Simulation summary

With r2SCAN meta-GGA, we obtain for Mg4Ga5Sn (P4/mmm) a N(E_F) of 0.36 per eV per atom.